crystal  case  method  remark  E_vac − E_VBM(bulk) averaged over both surfaces [eV]
freestanding HfO₂ membrane with (110) faces and 8 cation layers, derived from the polar oIII polymorph (Pca2_1)  polar axis c, with 1 × (3 O replaced by 2 N) on each face per 36 Å² cell  one-shot HSE06 on r²SCAN+rVV10 orbitals and geometries  this method missed its lab check; the k-mesh can miss a band edge  6.87